Simulation summary

According to HSE06-D3(BJ)//r2SCAN+rVV10, the reaction O-H* + TiF4 → O-TiF3* + HF (first ligand exchange) on hydroxylated α-Al2O3(0001) slab carrying 15.3 bridging OH groups per square nanometre (1.37 nm² cell) (remark: not checked against measurements) has an energy change on reactant adsorption (adsorbed minus separated) of -1.20 eV, a reaction energy after byproduct desorption, relative to the separated reactants of -1.08 eV, a reaction energy from isolated reactants to adsorbed products (before desorption) of -1.85 eV and a volatile by-product desorption energy of 0.77 eV.

According to r2SCAN on HSE06 geometries, a Co substitutional on Ge (Co_{Ge}) in rutile germanium(IV) oxide (charge -2, spin 3/2, about D2h symmetry, nucleus: Co with 6 O at 2.01 Å, part of the defect and with the most spin) has a spin-up minus spin-down electron count in the atom's Voronoi cell of 2.658 electrons.